We ran PBE+D3(BJ) on the (110) surface of rock-salt CaTe (t_film = 6.7 Å) (remark: doubtful: it includes the strain energy of another functional's geometry) and found that its surface energy is 0.9 J/m². We ran MACE-MPA-0 (machine-learned potential) on the (001) surface of ReTe2 [Pa-3] (t_film = 9.8 Å) and found that its surface energy is 0.6 J/m². When the (100) surface of HfTiO4 [C2/m] (t_film = 12.1 Å) is calculated with GGA-PBEsol, the surface energy is 1.0 J/m². We ran GGA-PBEsol on the (100) surface of HfTiMo2Si4 [C2/m] (6.3 Å film) and found that its surface energy is 2.5 J/m².